Calculated properties

r2SCAN+rVV10 predicts that a-Hf-Ga-O (cation ratio Hf:Ga = 70:30) (remark: a learned potential made the glass) has a high-frequency dielectric constant of 4.13 and a relative permittivity ε_r (static) of 17.9.
r2SCAN+rVV10 gives amorphous Si49C40H11 at 2.428 g/cm³ (remark: a learned potential made the glass) a high-frequency dielectric constant of 7.59 and a relative permittivity ε_r (static) of 11.7.